Calculated properties

Compound & Space group & Case & Functional & Remark & Result \\
\hline
gaseous Co(PF3)3 & - & name: tris(trifluorophosphine)cobalt & G0W0@ωB97X-D3(BJ)//ωB97X-D3(BJ) & not checked against measurements & IE of occupied level 1, numbered from the top with degenerate levels merged 8.1 eV; IE of occupied level 2, numbered from the top with degenerate levels merged 8.3 eV; IE of occupied level 3, numbered from the top with degenerate levels merged 8.8 eV; IE of occupied level 4, numbered from the top with degenerate levels merged 8.9 eV; IE of occupied level 5, numbered from the top with degenerate levels merged 9.0 eV; IE of occupied level 6, numbered from the top with degenerate levels merged 9.7 eV \\
MoSi2 & I4/mmm & free-standing 2.94 nm thick (110) film, 13 atomic layers, with 5.6 N atoms/nm² adsorbed in an ordered layer on the top face, 300 K, current along [1-1-1] & RPBE on rescaled r²SCAN geometries & not checked against measurements & width-normalised Sharvin conductance GSh/W 6.97 G₀/nm; ballistic electrical conductance divided by cross-section area 0.182 ×10¹⁵ S/m²; ballistic conductance per area normalized to the bulk value 1.25; CRTA conductivity divided by the bulk value at identical τ 0.849; fraction of the adsorbate-free film's ballistic conductance along the same lattice direction 0.819 \\
orthorhombic hafnia & Pca21, #29 & C_O–Ti_Hf center, charge -1, spin 1/2, on the O site with 3 Hf at a mean 2.10 Å, about C1 symmetry, nucleus: O with 3 Hf at 2.04 to 2.14 Å, 2.73 Å from the atom with the most spin & r²SCAN on HSE06 geometries & this charge is never the stable one; the electron may be partly the host's own; in a test radical the isotropic part was over 25% off the all-electron value & ¹⁷O Fermi contact term -19.4 MHz; anisotropic ¹⁷O hyperfine coupling constant b (A∥ = a + 2b) -6.46 MHz \\
cubic ruthenium aluminide & Pm-3m, #221 & cleavage along the (311) plane, cut between atomic planes 0.45 Å apart, with Ru outermost on one side and Al on the other & r2SCAN meta-GGA & r2SCAN probably overstates the clean faces' magnetism & decohesion energy without relaxation at a separation of 1.4 Å beyond the equilibrium interplanar spacing 3.986 J m-2; decohesion energy without relaxation at a separation of 1.9 Å beyond the equilibrium interplanar spacing 4.888 J m-2; decohesion energy without relaxation at a separation of 2.6 Å beyond the equilibrium interplanar spacing 5.533 J m-2; decohesion energy without relaxation at a separation of 3.6 Å beyond the equilibrium interplanar spacing 5.864 J m-2; ideal work of separation (rigid, fully separated) 5.978 J m-2 \\
bixbyite indium(III) oxide & - & Hf_In–Mg_In center, in its lowest form at each charge & HSE06 hybrid DFT & the supercell may bias an open shell's anisotropy; not checked against measurements & change in defect formation energy at -1.5% volumetric strain under hydrostatic deformation, charge state +1, Fermi level at the VBM -77 meV; change in defect formation energy at +1.5% volumetric strain under hydrostatic deformation, charge state +1, Fermi level at the VBM 68 meV; change in defect formation energy at -2% biaxial strain in the (001) plane, most favorable orientation, charge state +1, Fermi level at the VBM -184 meV; change in defect formation energy at +2% biaxial strain in the (001) plane, most favorable orientation, charge state +1, Fermi level at the VBM 59 meV; change in defect formation energy at -1% strain under uniaxial stress along [110] for charge state +1, most favorable orientation, Fermi level at the VBM -38 meV; change in defect formation energy at +1% strain under uniaxial stress along [110] for charge state +1, most favorable orientation, Fermi level at the VBM 3 meV \\
amorphous mixed oxide of indium, gallium and zinc in the atomic proportions 2:3:1 & - & In atom (bonded to 5 O; 3.02 Å from the defect) at an O vacancy holding one H (charge +1; as H on metal; the missing O was bonded to 1 In and 2 Ga; nearest metals Ga at 1.6 Å, In at 2.5 Å, Ga at 2.8 Å, Ga at 2.8 Å and In at 3.2 Å) & r2SCAN meta-GGA & such values missed their lab check, which had only other elements; a learned potential made the glass; includes a lasting rearrangement of the glass & quadrupole coupling constant C_Q of ¹¹⁵In 172 MHz; quadrupolar asymmetry parameter ηQ 0.72 \\
pristine Ru(0001) slab & - & band of the symmetric stretch of H bonded to Ru and Si (mixed with the antisymmetric stretch of H bonded to Ru and Si; 2 modes per cell) at the reacting site after the step SiH3(NiPr2) → SiH3* + NiPr2*, 1.0 nm² cell & DFT (PBEsol) & such values missed their lab check in r2SCAN+rVV10; the product may have lower forms & intensity-weighted band center in the harmonic approximation 1728 1/cm \\
elementary step Al(CH3)2F* + * → Al(CH3)2* + F* on Ni2Al3(10-11) with Al termination & - & - & RPBE//rev-vdW-DF2 & - & intrinsic activation energy of the surface step, from the adsorbed reactant 0.49 eV; saddle-point energy with respect to the gaseous reactant -0.62 eV \\
hydroxylated α-cristobalite SiO2(101) (single silanols, 4.9 OH/nm²) & - & C atom (in C8H24N4O3Ta; bonded to 3 H and N; one of 7 alike) of the adsorbed product of the step O-Ta(NMe2)4* + O3 → O-Ta(NMe2)3(NMeCH2-OOOH)* (earlier: Ta(NMe2)5 binds at O-H and loses NMe2 as HNMe2), coverage 0.61 per nm² & HSE06 ΔSCF on r²SCAN+rVV10 geometries & not checked against measurements; the product may have lower forms & C 1s core-level shift vs. C bonded to 3 H and N in gas-phase Ta(NMe2)5 0.40 eV \\
Al(CH2)(CH3)2 + NH3 abstraction channel of the gas-phase Al(CH3)3 + NH2 reaction & - & - & transition-state theory with Eckart tunneling on ωB97M-V//ωB97X-D3(BJ) & overstated, as the saddle lies below the reactants & base-10 logarithm of the high-pressure-limit probability of reaction per collision at 100 °C -0.8; base-10 logarithm of the high-pressure-limit probability of reaction per collision at 200 °C -1.5; base-10 logarithm of the high-pressure-limit probability of reaction per collision at 300 °C -1.9; base-10 logarithm of the high-pressure-limit probability of reaction per collision at 400 °C -2.1 \\
wurtzite aluminum nitride & - & Au_Al, charge 0, spin 1, about C1 symmetry, nucleus: Al with 4 N at 1.87 to 1.89 Å, 3.22 Å from the atom with the most spin & PBEsol on HSE06 geometries & the isotropic part lacks core polarization & ²⁷Al isotropic hyperfine coupling constant -4.96 MHz; b(²⁷Al) = (A∥ − A_iso)/2 0.36 MHz \\
near-interface O dangling bond back-bonded to two Hf for amorphous HfO2 on monolayer WSe2 & - & 1.5 Å into the amorphous HfO2 from interface 1, total charge 0, reaction: O-H + H′2 → O-H′ + HH′ & HSE06+D3(BJ) & one path at one site in one model; HSE06 and r2SCAN have different tops; r2SCAN's zero-point terms may not suit the hybrids; not checked against measurements & transition-state energy relative to the isolated neutral passivated site and gas-phase H2 1.80 eV \\